Simulation summary

Compound	Symmetry	System	Method	Volumetric strain [%]
tetragonal Y2ScInN4	I4/mmm	external pressure of 3 GPa	r²SCAN	-1.619
Si3C	P3m1	at 5 GPa	r²SCAN	-3.943
rhombohedral GeSi8C	R3m	external pressure of 16 GPa	r²SCAN	-11.81
rhombohedral Ga2Al3P2Sb3	R3m	external pressure of 6 GPa	HSE06	-7.471
tetragonal Al6As5Sb	P-4m2	external pressure of 2 GPa	r²SCAN	-2.584
BeZn2Te3	P3m1	at 0.5 GPa	HSE06	-0.952
tetragonal HfTiAu2	P4mm	external pressure of 10 GPa	r²SCAN	-5.574
trigonal Hf2ZrSe4Te2	P3m1	external pressure of 3 GPa	r2SCAN+rVV10	-7.436